Task: estimate the DFT-HSE06 result for the neutral point defect V$_{Te}$ (6-fold site) in Ca$_6$LaTe$_8$ (I4/mmm) (30 atoms/cell).
Answer: electronic density of states near the Fermi level (within about 0.4 eV) 0.002 states/eV per atom

Task: estimate the DFT-r2SCAN result for the point defect Ni$_{Co}$ in Co$_2$FeSi (Fm$\bar{3}$m) (1 of 16 replaced).
Answer: electronic density of states near the Fermi level (within about 0.4 eV) 0.343 states/eV per atom, spin polarisation of the electronic states near the Fermi level -15.91 %, total spin magnetic moment of the cell 45.71 Bohr magnetons and maximum site-projected spin moment 3.112 Bohr magnetons

Task: estimate the r2SCAN+D3(BJ) result for the neutral point defect C$_{i}$ in S$_2$Ta$_3$ (I4/mmm) (25 atoms/cell).
Answer: electronic density of states near the Fermi level (within about 0.4 eV) 0.427 states/eV per atom

Q: What does DFT-PBEsol give for BaPtSn$_3$ (I4mm)?
A: The electronic density of states near the Fermi level (within about 0.4 eV) is 0.337 states/eV per atom.

Q: What does DFT-HSE06 give for Na9Li6Mg (Pm-3m) (far pair)?
A: The electronic density of states near the Fermi level (within about 0.4 eV) is 0.433 states/eV per atom.

Q: What does DFT-PBEsol give for the neutral point defect B$_{i}$ in HfMoN$_2$ (P$\bar{6}$m2) (32 atoms/cell)?
A: The electronic density of states near the Fermi level (within about 0.4 eV) is 0.451 states/eV per atom.

Task: estimate the DFT-PBEsol result for the point defect Al$_{Zn}$ (9-fold site) in Pt$_2$Sn$_2$Zn$_3$ (P6$_3$/mmc) (1 of 18 replaced).
Answer: electronic density of states near the Fermi level (within about 0.4 eV) 0.260 states/eV per atom

Task: estimate the DFT-PBEsol result for the point defect S$_{C}$ (site 2 of 2) in CMoTi (R3m) (1 of 8 replaced).
Answer: electronic density of states near the Fermi level (within about 0.4 eV) 0.734 states/eV per atom

Task: estimate the DFT-HSE06 result for Mo$_3$N$_7$TaW$_3$ (Cm).
Answer: electronic density of states near the Fermi level (within about 0.4 eV) 0.386 states/eV per atom

Task: estimate the DFT-PBEsol result for Ti4Ta3NbC8 (P-1).
Answer: electronic density of states near the Fermi level (within about 0.4 eV) 0.298 states/eV per atom

Q: What does DFT-PBEsol give for Cl substituting for S (site 2 of 2) in Y8C3NS4 (R-3m) (1 in 8)?
A: The electronic density of states near the Fermi level (within about 0.4 eV) is 0.182 states/eV per atom.

Q: What does DFT-PBEsol give for V substituting for Nb in TaNbWCo9 (C2) (1 in 4) (remark: doubtful: it relaxed to a cell whose proportions differ from the given one's by over 8%)?
A: The electronic density of states near the Fermi level (within about 0.4 eV) is 0.933 states/eV per atom.

Task: estimate the OFR2 result for the neutral point defect N$_{P}$ in AsIn$_4$N$_2$P (P3m1) (32 atoms/cell).
Answer: electronic density of states near the Fermi level (within about 0.4 eV) 0.107 states/eV per atom

Q: What does optB88-vdW give for VB (Pnma)?
A: The electronic density of states near the Fermi level (within about 0.4 eV) is 0.306 states/eV per atom.

Task: estimate the OFR2 result for the point defect As$_{Se}$ (4-fold site) in BCuSe$_2$ (C2/m) (1 of 16 replaced).
Answer: electronic density of states near the Fermi level (within about 0.4 eV) 0.229 states/eV per atom

Q: What does GFN1-xTB (tight binding) give for Te substituting for Se (site 3 of 4) in 4H-NbSe2 (P-6m2) (1 in 24) (remark: doubtful: it relaxed to a cell whose proportions differ from the given one's by over 8%)?
A: The electronic density of states near the Fermi level (within about 0.4 eV) is 1.099 states/eV per atom.

Q: What does optB88-vdW give for the point defect Zr$_{Al}$ (6-fold site) in Al$_3$Pt$_2$ (P$\bar{3}$m1) (1 of 18 replaced)?
A: The electronic density of states near the Fermi level (within about 0.4 eV) is 0.230 states/eV per atom.

Q: What does DFT-r2SCAN give for FePd$_4$Zr (F$\bar{4}$3m)?
A: The electronic density of states near the Fermi level (within about 0.4 eV) is 0.929 states/eV per atom, the spin polarisation of the electronic states near the Fermi level is -57.81 % and the maximum site-projected spin moment is 3.317 Bohr magnetons.

Task: estimate the DFT-r2SCAN result for the point defect Ti$_{Nb}$ in cubic perovskite BaNbO$_3$ (Ti doping level: 12.5%).
Answer: electronic density of states near the Fermi level (within about 0.4 eV) 0.271 states/eV per atom

Task: estimate the DFT-HSE06 result for a neutral B vacancy (4-fold site) in EuB3O6 (C2/c) (40-atom cell).
Answer: electronic density of states near the Fermi level (within about 0.4 eV) 0.064 states/eV per atom, spin polarisation of the electronic states near the Fermi level 95.28 %, total spin magnetic moment of the cell 21 Bohr magnetons and maximum site-projected spin moment 5.989 Bohr magnetons

Task: estimate the DFT-HSE06 result for the point defect Zr$_{Ca}$ in CaCo$_4$P$_2$ (P4$_2$/mnm) (1 of 4 replaced) (remark: doubtful: the cell isn't fully relaxed).
Answer: electronic density of states near the Fermi level (within about 0.4 eV) 0.512 states/eV per atom

Task: estimate the r2SCAN+SOC result for BaMg$_6$Sn$_2$ (P4/mmm).
Answer: electronic density of states near the Fermi level (within about 0.4 eV) 0.297 states/eV per atom

Q: What does HISS give for the neutral point defect V$_{Se}$ (site 4 of 4) in Hf$_2$S$_2$Se$_4$Ta (P3m1) (36 atoms/cell)?
A: The electronic density of states near the Fermi level (within about 0.4 eV) is 0.082 states/eV per atom.

Task: estimate the HSE12+SOC result for the point defect P$_{N}$ in Al$_2$CNTa$_4$ (P$\bar{3}$m1) (1 of 4 replaced).
Answer: electronic density of states near the Fermi level (within about 0.4 eV) 0.240 states/eV per atom

Q: What does DFT-HSE06 give for Ca$_3$Ga$_2$Ru$_2$Sr (Cm)?
A: The electronic density of states near the Fermi level (within about 0.4 eV) is 0.551 states/eV per atom and the Sr$_2$RuGa–Ca$_2$RuGa mixing energy (R3m endmembers as reference) is 1.617 meV/atom.

Q: What does DFT-r2SCAN give for the point defect Cl$_{O}$ in OTi$_6$ (C2/m) (1 of 4 replaced)?
A: The electronic density of states near the Fermi level (within about 0.4 eV) is 0.846 states/eV per atom.

Task: estimate the AM05 result for AuPt$_2$Sc$_3$ (P4/mmm) (remark: doubtful: the average over energy may be far from the value at the Fermi level itself, and can even change the other way).
Answer: electronic density of states near the Fermi level (within about 0.4 eV) 0.682 states/eV per atom

Task: estimate the DFT (LDA) result for the point defect Se$_{S}$ (site 4 of 5) in Mo$_3$S$_5$Te$_3$Zr (P3m1) (1 of 20 replaced).
Answer: electronic density of states near the Fermi level (within about 0.4 eV) 0.297 states/eV per atom, total spin magnetic moment of the cell 0.000 Bohr magnetons and maximum site-projected spin moment 0.000 Bohr magnetons

Task: estimate the DFT-PBEsol result for the neutral point defect Ti$_{i}$ in AlC$_3$HfTi$_5$ (R3m) (40 atoms/cell).
Answer: electronic density of states near the Fermi level (within about 0.4 eV) 0.565 states/eV per atom

Q: What does DFT-PBEsol give for the neutral point defect V$_{Ba}$ (site 1 of 2) in Ba$_3$CoTa$_2$O$_9$ (barium cobalt tantalate) (P$\bar{3}$m1) (30 atoms/cell)?
A: The electronic density of states near the Fermi level (within about 0.4 eV) is 0.234 states/eV per atom, the spin polarisation of the electronic states near the Fermi level is -88.68 %, the total spin magnetic moment of the cell is 8 Bohr magnetons and the maximum site-projected spin moment is 2.818 Bohr magnetons.

Q: What does r2SCAN+rVV10 give for As$_2$HfNi (Pnma)?
A: The electronic density of states near the Fermi level (within about 0.4 eV) is 0.452 states/eV per atom.

Q: What does r2SCAN+SOC give for InZr$_3$ (P6$_3$/mmc)?
A: The electronic density of states near the Fermi level (within about 0.4 eV) is 0.886 states/eV per atom.